DFT results

amorphous SiO2 with 4.1 OH/nm², reaction [C4H10O3P]* + Ru(chd)(CO)3 → [C4H10O3P]Ru(chd)(CO)2* + CO (Ru(chd)(CO)3 = tricarbonyl(1,3-cyclohexadiene)ruthenium) at a full inhibitor layer of butylphosphonic acid (bound by BuPO3H2 + OH* → PC4H10O3* + H2O; 3.4 per nm²), slab cell with a surface area of 1.45 nm² / r2SCAN+rVV10 (remark: not checked against measurements; one patch of a glass that a learned potential made; the slab has a lower form) / reaction energy from the separated reactants to the adsorbed products 0.76 eV / E(separated products) − E(separated reactants) 0.96 eV
reaction of adsorbed AlCl with adsorbed H to form adsorbed Al and adsorbed HCl on Al-terminated RuAl(100) / optB88-vdW//rev-vdW-DF2 (remark: this method puts whole depositions too far uphill) / ΔE_rxn (species adsorbed separately) 1.86 eV
the reaction CHOH* → HCO* + H* on Pt(111) / optB88-vdW//rev-vdW-DF2 (remark: not checked against measurements) / ΔE_rxn (species adsorbed separately) -0.08 eV
the reaction Mo(CH3)I3* + H* → MoI3* + CH4* on Mo(110) / r2SCAN+rVV10//rev-vdW-DF2 (remark: this method puts whole depositions too far uphill; a bond is so stretched that an adsorbate may be little more than its pieces) / ΔE_rxn (species adsorbed separately) 0.42 eV
InN(10-10) surface without adsorbates, reaction Ge (adatom) + In (top layer) → Ge (top layer) + In (adatom) (an adatom's exchange into the top layer), lateral cell area of 1.61 nm² / r2SCAN+rVV10 (remark: not checked against measurements) / energy change of the reaction -1.01 eV
β-Si3N4(0001) with 6.0 NH2 and 6.0 NH per nm², etch step (*N)2SiF2 + H2(g) → (*N)SiHF2 + *NH (H2 breaking the Si-N back bond; once the site has reacted with 1 HF; the site also has a dative bond to *NH2), 1.50 nm² cell / r2SCAN+rVV10 (remark: not checked against measurements; other bonds change too) / reaction energy with the separated reactants as the zero of energy 0.00 eV / ΔE (separated reactants → product, best site) -0.02 eV
methyl-terminated OSG (SiCOH) with Me/Si ≈ 0.67 (Si27C18O45H54 cell), reaction Si-CH3 + H2S → Si-SH + CH4 of one molecule with one Si-CH3 bond, for one representative 1.85 Å Si–C bond, attacked Si coordinated by 3 O and 1 C, leaving C by 3 H and 1 Si, at 108°, 112° and 113° to the breaking bond / rev-vdW-DF2 on r2SCAN+rVV10 geometries (remark: the same calculation in r2SCAN+rVV10 missed its lab check on reaction energies; the glass is a bond-switching model) / energy of reaction (referenced to the free gas and pristine glass, with the byproduct desorbed to the gas phase, negative when favorable) -0.63 eV
GeS2 in non-crystalline form, reaction Ge-S + HF → Ge-F + H-S of one molecule with one Ge-S bond, for one 2.25 Å Ge–S bond chosen for its low-energy transition state, attacked Ge coordinated by 4 S, leaving S by 2 Ge, Ge–S–Ge angle 104° / r2SCAN+rVV10 (remark: this method missed its lab check on reaction energies; a learned potential made the glass; other bonds change too; includes a lasting rearrangement of the glass) / energy change on reaction, starting from the free gas and the gas-free glass (negative when favoured) -0.60 eV
decomposition of surface-bound SiClCH3 to surface-bound SiCH3 and chlorine adatom on Ir(111) / rev-vdW-DF2 (remark: not checked against measurements) / ΔE_rxn (species adsorbed separately) -0.24 eV
NHNH(ads) → 2 NH(ads) on W(110) / rev-vdW-DF2 (remark: not checked against measurements) / ΔE_rxn (species adsorbed separately) -2.57 eV
the reaction Al(CH3)F2* → AlF2* + CH3* on Al-terminated Al3Ta(110) / rev-vdW-DF2 (remark: this method puts whole depositions too far uphill) / ΔE_rxn (species adsorbed separately) 0.86 eV
decomposition of adsorbed Al(C2H5)I to adsorbed AlI and adsorbed C2H5 on Al-terminated θ-CuAl2(001) / r2SCAN+rVV10//rev-vdW-DF2 (remark: this method puts whole depositions too far uphill) / ΔE_rxn (species adsorbed separately) 0.27 eV
amorphous WO3, OH coverage 4.1 nm⁻² (native WOx model), reaction MoO2(acac)2 → MoO2(acac)* + acac* (MoO2(acac)2 = bis(acetylacetonato)dioxomolybdenum), slab cell with a surface area of 1.46 nm² / rev-vdW-DF2//r2SCAN+rVV10 (remark: not checked against measurements; one patch of a glass that a learned potential made) / reaction energy from the separated reactants to the adsorbed products -1.73 eV
the reaction SiCl3CH3* → CH3* + SiCl3* on Si-terminated TaSi2(10-12) / optB88-vdW//rev-vdW-DF2 (remark: not checked against measurements) / ΔE_rxn (species adsorbed separately) -0.35 eV
bare TiN(100), reaction SiMe(NMe2)3 → C7H20N3Si* + H* (by C-H scission, with the H going to the surface's N; SiMe(NMe2)3 = tris(dimethylamino)(methyl)silane), 1.16 nm² cell / RPBE//r2SCAN+rVV10 (remark: not checked against measurements) / reaction energy from the separated reactants to the adsorbed products 2.05 eV
H transfer from adsorbed CH3CH2CH2CH to the Ni/Si-terminated NiSi(010) surface (unit cell with b < a < c) to give CH3CH2CH2C* and H* / r2SCAN+rVV10//rev-vdW-DF2 (remark: not checked against measurements) / ΔE_rxn (species adsorbed separately) 0.13 eV
the reaction SiH3I* → SiH2I* + H* on Ru/Si-terminated CsCl-type RuSi(110) / RPBE//rev-vdW-DF2 (remark: not checked against measurements; a pose with a barely broken bond is lower) / ΔE_rxn (species adsorbed separately) 0.02 eV
the reaction SiBr3CH3* → SiBr2CH3* + Br* on Si-terminated tetragonal MoSi2(112) / r2SCAN+rVV10//rev-vdW-DF2 (remark: not checked against measurements) / ΔE_rxn (species adsorbed separately) -1.52 eV
dissociation step CH3C(ad) → CH3(ad) + C(ad) on C49-TiSi2(021) with silicon termination (unit cell with a < c < b) / rev-vdW-DF2 (remark: not checked against measurements) / ΔE_rxn (species adsorbed separately) -0.40 eV
otherwise hydrogen-covered silicon (001)-(2×1) surface, reaction Si2H6(g) → SiH3* + SiH3* (dissociative adsorption; SiH3 goes to the Si atom and SiH3 to the Sn atom) at the two atoms of one dimer (bare Si and bare Sn), lateral cell area of 2.36 nm² / r2SCAN+rVV10 (remark: not checked against measurements; one fragment hasn't reached its own site; other bonds change too) / reaction energy with the separated reactants as the zero of energy, to the product -0.52 eV
clean Co(0001), reaction [C6H5N]H* + Hf(NMe2)4 → [C6H5N]Hf(NMe2)3* + HNMe2 (Hf(NMe2)4 = tetrakis(dimethylamido)hafnium) at a full inhibitor layer of aniline (bound by aniline → C6H6N* + ½ H2; 2.0 per nm²), slab cell with a surface area of 1.47 nm² / r2SCAN+rVV10 (remark: not checked against measurements; the separated products may be too high) / E(separated products) − E(separated reactants) -0.60 eV
N2H4(ads) → 2 NH2(ads) on Rh(211) / rev-vdW-DF2 (remark: not checked against measurements) / ΔE_rxn (species adsorbed separately) -2.10 eV
splitting of chemisorbed SiH2I2 into adsorbed SiH2I and an iodine adatom on Si-terminated NiSi2(111) / r2SCAN+rVV10//rev-vdW-DF2 (remark: not checked against measurements) / ΔE_rxn (species adsorbed separately) -1.23 eV
OSG network (SiCOH) of composition Si30C10O55H30 with a third as many CH3 groups as silicon atoms, reaction Si-CH3 + NH3 → Si-NH2 + CH4 of one molecule with one Si-CH3 bond, for one representative 1.83 Å Si–C bond, attacked Si coordinated by 3 O and 1 C, leaving C by 3 H and 1 Si, at 108°, 112° and 113° to the breaking bond / PBE0-D3(BJ) on r2SCAN+rVV10 geometries (remark: the same calculation in r2SCAN+rVV10 missed its lab check on reaction energies; the glass is a bond-switching model) / energy of reaction (referenced to the free gas and pristine glass, with the byproduct desorbed to the gas phase, negative when favorable) -0.60 eV